Simulation summary

Crystal  Space group  System  Theory  Remark  Result
epsilon-ZrH₂  -  O at the H position (O_H), 1 in 32  DFT-r2SCAN  -  density of states within about 0.4 eV of the Fermi level 0.264 states/eV per atom
TaWGe2Si2  Amm2  Al substituting for Ge (next to 5 Si, 2 Ta and 3 W), 1 in 12  PET-OMAD-S (machine-learned potential)  -  substitution energy -0.1 eV
ordered Li₂Sr₀.₅Ca₀.₅Nb₂O₇  Amm2, No. 38  -  RPBE  doubtful: it includes the strain energy of another functional's geometry  energy of formation -2.5 eV/atom
CSi₄  P1, No. 1  -  SevenNet-l3i5 (machine-learned potential)  -  volume 16 Å³/atom
ordered Sn₀.₂₅Si₀.₇₅  R3m, No. 160  As at the Si position (As_Si) (next to 3 Si and 1 Sn), under +3% of biaxial strain in the (0001) plane ({111} on the underlying cubic axes), 1 in 21  DFT-PBE  -  computed gap between filled and empty levels 0.000 eV
ordered Mg₀.₁₂₅Zn₀.₈₇₅S  P3m1, No. 156  -  PBE+D3  doubtful: it includes the strain energy of another functional's geometry  energy of mixing from ZnS and MgS in the P63mc structure 10.30 meV/atom
ScGeBiTe₄  -  neutral Bi on the Sc site (Bi_Sc) in a sheet, 28-atom cell  HSE03  doubtful  ionization energy 6.0 eV
(001) scheelite-type WPbO₄ surface  -  12.3 Å film  DFT (LDA)  doubtful: it includes the strain energy of another functional's geometry  surface energy 0.4 J/m2